With HSE06, we obtain for Nb on Hf's site next to Si on Hf's site in monoclinic HfO2 (P21/c) (charge 0, spin 1/2, about C1 symmetry) a sum of Hf atomic spin populations of 0.04 electrons, a sum of Nb atomic spin populations of 0.77 electrons, a sum of O atomic spin populations of 0.19 electrons and a sum of Si atomic spin populations of 0.00 electrons.